When PtCo$_4$Fe in Amm2, no. 38 is calculated with EAM (force field), the B$_0$ is 176 GPa. We ran PET-OMat-S (machine-learned potential) on Hf4In in Immm and found that its B$_0$ is 99 GPa. When GaInHgS$_4$ in P2, no. 3 (2/2 superlattice) is calculated with PET-OMat-S (machine-learned potential), the B$_0$ is 31 GPa. We ran PET-MAD-S 1.6 (machine-learned potential) on Nb$_2$TaSiGe in Cmmm, no. 65 (2/2 superlattice) and found that its B$_0$ is 171 GPa. We ran PET-OMat-S (machine-learned potential) on AgTlS in P4/nmm, no. 129 and found that its B$_0$ is 25 GPa. We ran DFT-r2SCAN on Al$_2$NbTi in P4/mmm, no. 123 (1/1 superlattice) and found that its B$_0$ is 137 GPa. We ran SevenNet-0 (machine-learned potential) on SnCoCuAu in Pmmm, no. 47 and found that its B$_0$ is 120 GPa. When IrCoTi$_8$ in P2$_1$/m, no. 11 (2/2 superlattice) is calculated with MACE-MPA-0 (machine-learned potential), the B$_0$ is 141 GPa. We ran WC on Hg3ZnSe2Te2 in P3m1 and found that its B$_0$ is 48 GPa. When MoVHf$_8$ in P2$_1$/m, no. 11 (2/2 superlattice) is calculated with MACE-MPA-0 (machine-learned potential), the B$_0$ is 113 GPa. We ran DFT-PBEsol on rock-salt ZrC in Fm-3m and found that its B$_0$ is 237 GPa. As measured, ZrC (Fm-3m) has a bulk modulus of 206 GPa (298 K). We ran DFT-PBEsol on FeNb$_2$ in I4/mmm, no. 139 and found that its B$_0$ is 199 GPa. We ran DFT-PBEsol on LiTaO2 in P63/mmc and found that its B$_0$ is 173 GPa. We ran PET-OMat-S (machine-learned potential) on NiCoW$_8$ in P4/m, no. 83 (1/1 superlattice) and found that its B$_0$ is 257 GPa. We ran MACE-MPA-0 (machine-learned potential) on Co$_3$NiCa$_2$Sr$_2$ in Pm, no. 6 (2/2 superlattice) and found that its B$_0$ is 35 GPa. We ran PET-OMat-S (machine-learned potential) on In2BrCl in P4/mmm (1 + 1 superlattice) and found that its B$_0$ is 16 GPa.